formula; space group; functional; average volume per atom [Å³ per atom]
C30H28Cl2N4O2Pt; P-1; r2SCAN+rVV10; 9.8
La2Ni2Sn; P4/mbm; r2SCAN; 22.5
C₁₂H₃₂Se₂Si₄; P1̄; r2SCAN+rVV10; 10.0
LaMg₂N₂ (lanthanum magnesium nitride); P3̄m1; r2SCAN; 14.2
La-Co-Ni-Ga compound LaCoNi₂Ga₄; R3̄m; r2SCAN; 16.0
LaRhSiN; P4/nmm; r2SCAN; 16.4
LaRh₂B₂ (lanthanum rhodium boride); I4/mmm; r2SCAN; 15.3
Cs₂Cu₂CrTe₄ (cesium copper chromium telluride); C2/m; r2SCAN+rVV10; 29.7